Calculated properties

Formula & Case & Method & Remark & Result \\
\hline
BBB on Si-terminated NiSi$_2$(111) & - & rev-vdW-DF2 & this method missed its lab check; the surface itself rearranges & E$_f$ (vs. BH$_3$(g), H$_2$(g)) -0.54 eV \\
surface-bound AlCl4 on aluminum-terminated θ-CuAl2(001) & - & r2SCAN+rVV10//rev-vdW-DF2 & the same calculation in rev-vdW-DF2 missed its lab check; some starts fell apart, so it may be short-lived & energy of formation from Al(s), HCl(g) and H$_2$(g) -6.67 eV \\
oxygen vacancy near the a-HfO$_2$/a-Al$_2$O$_3$ interface & depth 4.1 Å in a-HfO$_2$ from interface 2, site with 3 Hf bonds, Fermi level at the a-HfO$_2$ valence-band maximum, referenced to O$_2$ molecules & r²SCAN & one site in one model; not checked against measurements & ΔH$_f$ (q = +1) 2.46 eV; ΔH$_f$ (q = 0) 6.52 eV \\
CH$_3$CH$_2$CH$_2$ adspecies on the Si termination of tetragonal WSi$_2$(112) & - & rev-vdW-DF2 & this method missed its lab check & E$_f$ (vs. CH$_4$(g), H$_2$(g)) 0.73 eV \\